DFT results

Calculations on gaseous WI (name: tungsten monoiodide) with B2GP-PLYP-D3(BJ)//ωB97X-D3(BJ) (remark: not checked against measurements; includes a large, rough spin-orbit shift; probably a little low, as the bonds to iodine come out too short) yield a vertical first electron affinity of 1.54 eV. With CCSD(T)//ωB97X-D3(BJ), we obtain for gaseous PtI3 (name: platinum triiodide) (remark: not checked against measurements; probably a little low, as the bonds to iodine come out too short) a vertical first electron affinity of 3.66 eV. With ωB97M-V//ωB97X-D3(BJ), we obtain for gaseous Co(MeCp)2 (name: bis(methylcyclopentadienyl)cobalt) (remark: not checked against measurements) a vertical first electron affinity of 0.19 eV, an electron affinity E(optimized neutral) − E(optimized anion) of 0.75 eV and a vertical detachment energy of the anion of 0.85 eV. With ωB97M-V//ωB97X-D3(BJ), we obtain for gaseous AlBr2I (name: dibromoiodoaluminium) (remark: not checked against measurements) a vertical first electron affinity of 0.30 eV, an electron affinity E(optimized neutral) − E(optimized anion) of 1.54 eV and a vertical detachment energy of the anion of 2.60 eV. Calculations on gaseous MoSCl (name: chlorosulfidomolybdenum) with B2GP-PLYP-D3(BJ)//ωB97X-D3(BJ) (remark: not checked against measurements) yield a vertical first electron affinity of 1.68 eV and an electron affinity E(optimized neutral) − E(optimized anion) of 1.91 eV. Calculations on gaseous CF3NO (name: trifluoronitrosomethane) with r2SCAN-D4//ωB97X-D3(BJ) (remark: not checked against measurements) yield a vertical first electron affinity of 0.97 eV and a vertical detachment energy of the anion of 2.73 eV. With CCSD(T)//ωB97X-D3(BJ), we obtain for gaseous ICN (name: cyanogen iodide) (remark: not checked against measurements) a vertical first electron affinity of 0.08 eV, an electron affinity E(optimized neutral) − E(optimized anion) of 1.58 eV and a vertical detachment energy of the anion of 3.13 eV. Calculations on gaseous Br2 (name: bromine) with ωB97M-V//ωB97X-D3(BJ) (remark: not checked against measurements) yield a vertical first electron affinity of 1.32 eV and an electron affinity E(optimized neutral) − E(optimized anion) of 2.61 eV. With B2GP-PLYP-D3(BJ)//ωB97X-D3(BJ), we obtain for gaseous SnBrI2 (name: bromodiiodotin) (remark: not checked against measurements; probably a little low, as the bonds to iodine come out too short) a vertical first electron affinity of 3.18 eV and a vertical detachment energy of the anion of 4.12 eV. With r2SCAN-D4//ωB97X-D3(BJ), we obtain for gaseous PtS (name: platinum monosulfide) (remark: not checked against measurements; includes a large, rough spin-orbit shift) a vertical first electron affinity of 2.06 eV, an electron affinity E(optimized neutral) − E(optimized anion) of 2.08 eV and a vertical detachment energy of the anion of 2.13 eV. With ωB97M-V//ωB97X-D3(BJ), we obtain for gaseous RuI2 (name: ruthenium diiodide) (remark: not checked against measurements; probably a little low, as the bonds to iodine come out too short) a vertical first electron affinity of 3.06 eV and a vertical detachment energy of the anion of 3.15 eV. With CCSD(T)//ωB97X-D3(BJ), we obtain for gaseous Ni(CO) (name: carbonylnickel) (remark: not checked against measurements; spin-contaminated) a vertical first electron affinity of 0.48 eV. With ωB97M-V//ωB97X-D3(BJ), we obtain for gaseous MoCl5(OH) (name: pentachloro(hydroxo)molybdenum) (remark: not checked against measurements; far from the other functionals) a vertical first electron affinity of 4.62 eV, an electron affinity E(optimized neutral) − E(optimized anion) of 4.93 eV and a vertical detachment energy of the anion of 5.08 eV. Calculations on gaseous Si2Br6 (name: hexabromodisilane) with r2SCAN-D4//ωB97X-D3(BJ) (remark: not checked against measurements) yield a vertical first electron affinity of 0.34 eV, an electron affinity E(optimized neutral) − E(optimized anion) of 1.70 eV and a vertical detachment energy of the anion of 2.89 eV. With CCSD(T)//ωB97X-D3(BJ), we obtain for gaseous SnBr3I (name: tribromoiodotin) (remark: not checked against measurements; probably a little low, as the bonds to iodine come out too short) a vertical first electron affinity of 1.59 eV and a vertical detachment energy of the anion of 3.30 eV. Calculations on gaseous Ru(OH) (name: hydroxoruthenium) with CCSD(T)//ωB97X-D3(BJ) (remark: not checked against measurements; not a one-electron transition, so may not be a spectrum's first strong band) yield a vertical first electron affinity of 1.13 eV.